First-principles data

When the (10$\bar{1}$0) face of Al$_5$GaN$_6$ (P31m, No. 157) (14.1 Å film) is calculated with PBEsol+D3 (remark: doubtful: it includes the strain energy of another functional's geometry), the surface energy is 2.68 J m⁻².

When the (100) face of SrYCoO$_4$ (I4mm, No. 107) (7.4 Å film) is calculated with MACE-MPA-0 (machine-learned potential), the surface energy is 0.85 J m⁻².

We ran vdW-DF-cx on the (10$\bar{1}$0) face of wurtzite aluminum monophosphide (10.1 Å film) (remark: doubtful: it includes the strain energy of another functional's geometry) and found that its surface energy is 1.00 J m⁻².

We ran PBEsol on the (10$\bar{1}$0) face of MoCrC$_2$ (P$\bar{3}$m1, No. 164) (9.7 Å film) (remark: doubtful) and found that its surface energy is 2.46 J m⁻².

When the (110) face of TiIn (P4/mmm, No. 123) (10.5 Å film) is calculated with PBE (remark: doubtful: it includes the strain energy of another functional's geometry), the surface energy is 1.14 J m⁻².

We ran r2SCAN on the (111) face of L12 Pd$_3$Fe (Pm$\bar{3}$m, No. 221) (8.8 Å film) (remark: doubtful: it includes the strain energy of another functional's geometry) and found that its surface energy is 1.57 J m⁻².

We ran PBEsol on the (001) surface of alpha-cristobalite GeO2 (P41212) (5.5 Å film) (remark: doubtful: it includes the strain energy of another functional's geometry) and found that its surface energy is 1.55 J m⁻².

When the (110) face of ThPdSn (F$\bar{4}$3m, No. 216) (9.5 Å film) is calculated with PET-OMat-S (machine-learned potential), the surface energy is 1.21 J m⁻².

When the (10$\bar{1}$0) face of NiAs-type SnCu (3.6 Å film) is calculated with PBEsol, the surface energy is 0.82 J m⁻².

When the (110) face of Cu$_4$Zn (I4/m, No. 87) (12.3 Å film) is calculated with r2SCAN+D4 (remark: doubtful: it includes the strain energy of another functional's geometry), the surface energy is 2.07 J m⁻².

We ran PBE on the (100) face of NbW (Cmmm, No. 65) (11.2 Å film) (remark: doubtful: it includes the strain energy of another functional's geometry) and found that its surface energy is 3.30 J m⁻².

We ran PBE on the (11-20) surface of CsLaNF (R3m) (3.9 Å film) and found that its surface energy is 0.37 J m⁻².